According to r2SCAN meta-GGA, Co8BC3 (C2/m) has an average nearest-neighbor distance around C (CN = 6) of 1.890 Å and an average nearest-neighbor distance around B (CN = 6) of 1.945 Å.

According to r2SCAN meta-GGA, Zr6C2N3O (C2/m) has an average nearest-neighbor distance around C (CN = 6) of 2.287 Å and an average nearest-neighbor distance around N (CN = 6) of 2.313 Å.

According to r2SCAN meta-GGA, Ca3La6B2CSn3 (C2/m) has an average nearest-neighbor distance around C (CN = 6) of 2.559 Å and an average nearest-neighbor distance around B (CN = 6) of 2.632 Å.

According to r2SCAN meta-GGA, Zr5NbBC4 (C2/m) has an average nearest-neighbor distance around C (CN = 6) of 2.326 Å and an average nearest-neighbor distance around B (CN = 6) of 2.376 Å.

At the DFT (PBEsol) level, Cr4Cu2CN (Pmm2) shows an average nearest-neighbor distance around C (CN = 6) of 1.926 Å.

According to r2SCAN meta-GGA, V2Ti2Si2C (Cm) has an average nearest-neighbor distance around C (CN = 6) of 2.044 Å and an average nearest-neighbor distance around Si (CN = 6) of 2.662 Å.

At the r2SCAN meta-GGA level, TaSc2BC (C2) shows an average nearest-neighbor distance around C (CN = 6) of 2.285 Å and an average nearest-neighbor distance around B (CN = 6) of 2.350 Å.

At the r2SCAN meta-GGA level, Ta2Zr4Si3C2 (C2) shows an average nearest-neighbor distance around C (CN = 6) of 2.389 Å and an average nearest-neighbor distance around Si (CN = 6) of 2.570 Å.

According to r2SCAN meta-GGA, Ta2Zr4C5 (C2/m) has an average nearest-neighbor distance around C (CN = 6) of 2.292 Å.